First-principles data

compound	symmetry	case	functional	ionization energy [eV]
ScSr₂F₇(102)	P2₁/c, no. 14	-	r2SCAN	8.54
ZnCd₂Se₃(010)	Cmc2₁, no. 36	-	r2SCAN+rVV10	5.95
Al₂Si₂O₇(111̄)	C2/c, no. 15	-	r2SCAN+rVV10	8.35
NiRb₂O₂(110)	I4/mmm, no. 139	-	r2SCAN+U	4.41
beta-TeI(201̄)	C2/m, no. 12	-	r2SCAN+rVV10	6.03
K2LiRuH6	P-3m1	(10-10) surface	r2SCAN	3.37
alpha-TeO₂(101)	P4₁2₁2, no. 92	-	r2SCAN	6.35
MnBiCa₂O₆(112)	P2₁/c, no. 14	-	r2SCAN	5.48
fluoro-tremolite Mg₅Ca₂Si₈O₂₂F₂(110)	-	-	r2SCAN	7.60
SnEuI₄(001)	P2₁, no. 4	-	r2SCAN	4.11
CaCN₂(011̄2)	R3̄m, no. 166	-	r2SCAN	4.87
CdLi₄O₃(010)	Imm2, no. 44	-	r2SCAN	4.09
MgCa₃Te₄(201)	Cmmm, no. 65	-	r2SCAN	4.97
wurtzite MgTe	P63mc	(10-10) surface	r2SCAN	6.08
BaLi₂Te₂(011̄1)	P3̄m1, no. 164	-	r2SCAN	4.67
Ba₂O₃H₂(0001)	R3̄m, no. 166	-	r2SCAN	4.21